First-principles data

willemite-II Si3N4 in I-43d by BLYP → direction-averaged optical dielectric constant 4.527 [experiment: Si3N4 (amorphous): electronic permittivity 3.8]
cubic BAs in F-43m, at 3 GPa by PBE+D3(BJ) → effective mass of electrons 0.29 m_e
wurtzite CdTe in P63mc, under uniaxial strain of +1% in the [1-100] direction, other dimensions fixed by bond-order (force field) → E(ε) − E(0) 0.627 meV atom⁻¹, σ (uniaxial, tension positive) 0.588 GPa
Se1 Sn1 Te1 in P3m1 by r2SCAN+rVV10 → density of electronic states g(E) within roughly 0.2 eV on either side of the Fermi level 0.490 states/eV per atom, mean Fermi speed 6.967 10⁵ m/s
Nb1 W2 in P-3m1 by PBEsol → lattice parameter along the a axis 4.509 angstrom, lattice constant c 2.757 angstrom, volumetric mass density 15.75 g cm⁻³, nearest-neighbor distance averaged over all atoms 2.756 angstrom
ordered Sn0.75Si0.25C in P-43m by r2SCAN → effective mass of electrons 0.60 m_e
Ga5 Pb3 in C222 by r2SCAN → volume per atom 24.0 Å³/atom
Bi2 Ge1 I2 in R-3m, ε_biax = +2.4% in the (0001) plane by PBE+D3(BJ) → E(ε) − E(0) 7.494 meV atom⁻¹, average in-plane stress (σ_xx + σ_yy)/2 (tensile > 0) 1.492 GPa